DFT results

Crystal & Case & Theory & Surface formation energy with respect to the bulk and H$_2$ molecules [J m-2] \\
\hline
diamond-cubic germanium(110) slab & 6.1 Å film with H-terminated surfaces & DFT (PBE) & 0.324 \\